compound	symmetry	system	method	net spin on all the C atoms [electrons]	net spin on all the F atoms [electrons]	net spin on all the Mg atoms [electrons]	net spin on all the Si atoms [electrons]
4H-SiC	P63mc	Mg on Si's site next to interstitial F, 4H polytype, charge +1, spin 1, on the quasi-cubic site of Si, about Cs symmetry	r2SCAN on HSE06 geometries	1.82	0.04	0.09	0.05